Computed values

| formula | symmetry | theory | result |
|---|---|---|---|
| PtAu5 | Cmmm, no. 65 | r2SCAN | E_form 0.0 eV/atom |
| ZrTaN | P4/nmm, no. 129 | r2SCAN | unscreened plasma frequency 5.34 eV; vF,rms 6.13 ×10⁵ m/s; figure of merit ρ0λ 11.7 ×10⁻¹⁶ Ω m²; lowest free-carrier plasma energy 4.57 eV; largest principal value of ωp 5.69 eV; ρ × λ (best axis) 10.5 ×10⁻¹⁶ Ω m² |
| CrV(PO4)2 | P1, no. 1 | r2SCAN+U | elastic stiffness C24 -3.8 GPa; elastic stiffness C25 -1.5 GPa; elastic stiffness C26 -10.8 GPa; elastic stiffness C34 0.8 GPa; elastic stiffness C35 -7.3 GPa; elastic stiffness C36 -9.3 GPa |
| Ca8PdGa2 | C2/m, no. 12 | r2SCAN | σ_abs/V for a small spherical nanoparticle in water at λ = 400–700 nm 31 μm²/μm³; σ_abs/V for a small spherical nanoparticle in water at λ = 700–1350 nm 6.9 μm²/μm³ |
| beta-calcium nitride | - | r2SCAN | bulk modulus 77 GPa |
| AgFeGe2O6 | C2/c | r2SCAN+U | max. atomic-sphere spin moment ms 3.98 μB |
| RbSrMgBr5 | C2/c | r2SCAN+rVV10 | energy above the hull (EAH) 76 meV atom⁻¹; cohesive energy (E_coh) 3.49 eV/atom; density ρ 3.32 g/cc |
| Ta4GeSiC2 | P-6m2, no. 187 | r2SCAN | DOS(EF) 0.29 per eV per atom |
| LiCuCoF6 | P42nm | r2SCAN+U | E_form -2.3 eV/atom |
| Mo2MnB2 | Immm | r2SCAN | E_form -0.4 eV/atom |
| Y4Bi2SbSe | P2/m, no. 10 | r2SCAN+rVV10 | computed SOC-corrected band gap 0.00 eV |
| CsAgPuCl6 | P-31c, no. 163 | r2SCAN+U | on-site magnetic moment m_Pu 3.89 μB |
| CsAgB2Br8 | P-3, no. 147 | r2SCAN+rVV10 shifted to the HSE06 gap | refractive index perpendicular to the c axis at 589 nm 1.93; n (E ∥ c, λ = 589 nm) 1.92 |
| Ca3PtN | Pnma | r2SCAN | unscreened plasma frequency 2.82 eV; vF,rms 3.44 ×10⁵ m/s; figure of merit ρ0λ 23.6 ×10⁻¹⁶ Ω m²; lowest free-carrier plasma energy 2.77 eV; largest principal value of ωp 2.91 eV; ρ × λ (best axis) 21.3 ×10⁻¹⁶ Ω m² |
| C13H14N2O4 | P2_1, no. 4 | r2SCAN+rVV10 shifted to the HSE06 gap | photon energy at which the direct absorption coefficient reaches 1 μm⁻¹ 4.32 eV; computed absorption onset relative to the band gap 0.03 eV; photon energy at which the direct absorption coefficient reaches 10 μm⁻¹ 4.37 eV; α at 589 nm (direct transitions only) 0.00 per μm; photovoltaic efficiency limit of a 0.5 μm film from direct optical transitions 0.0 % |
| KRaAmWO6 | F-43m, no. 216 | r2SCAN shifted to the HSE06 gap | α at 589 nm (direct transitions only) 0.00 per μm; photovoltaic efficiency limit of a 0.5 μm film from direct optical transitions 12.7 % |